According to HSE06, a complex of gallium at the aluminum position and a copper interstitial defect in alpha-alumina (space group R-3c, No. 167) (charge +3, spin 1, about C1 symmetry, nucleus: O with 1 Cu at 1.92 Å and 4 Al at 1.92 to 2.12 Å, 1.92 Å from the atom with the most spin) has an a_iso(¹⁷O) of -18.7 MHz, a ¹⁷O dipolar hyperfine coupling T (A∥ = a_iso + 2T) of -15.0 MHz, a ¹⁷O nuclear quadrupole coupling e²Qq/h of -3.50 MHz, an asymmetry parameter η of 0.83, a ∫(ρ↑ − ρ↓) dV over the atom's Voronoi cell of 0.158 electrons and a PAW-sphere s spin population of the atom of 0.006 electrons. At the rev-vdW-DF2 level, a single Ta-for-Ti substitution 1.0 Å deep in the Si-terminated C49-TiSi2(021) slab (a < c < b setting) (remark: this method missed its lab check on pure metals; the real surface would probably be partly covered by its own adatoms) shows a ΔE_sub (Ta from Ta(s), Ti to Ti(s)) of 0.54 eV and a segregation energy relative to the equivalent site 4.5 Å below the surface (negative if this site is favored) of -0.07 eV. According to r2SCAN on r2SCAN+rVV10 geometries, the adsorbed product of the step O-H* + O-Ti(NMe2)3* → (O)2Ti(NMe2)2* + HNMe2 (earlier: Ti(NMe2)4 binds at O-H and loses NMe2 as HNMe2) on amorphous Ta2O5 with 4.7 OH per nm² (coverage 0.79 per nm²) (remark: one small patch, and a learned potential made the glass; the surface is metastable, as it has a lower form; the product may have lower forms) has a ΔE_vac (adsorbate-covered minus adsorbate-free surface) of 0.03 eV. According to PW6B95-D3(BJ)//ωB97X-D3(BJ), the gas-phase abstraction reaction of Sn(CH3)4 with NH2 to give Sn(CH2)(CH3)3 and NH3 (remark: the same calculation in ωB97M-V missed its lab check on activation energies) has a H(TS) − H(separated reactants) at 298 K on the doublet (S = 1/2) surface of 25.7 kJ/mol.